Simulation summary

When YbBr2 (P-3m1) is calculated with HSE06+D3, the mean electron mass is 0.32 m_e.

We ran HSE12s on monoclinic TiSn3SSe7 (Pm) (-2.4% biaxial strain in the (001) plane) and found that its density of states within about 0.4 eV of the Fermi level is 0.160 states/eV per atom.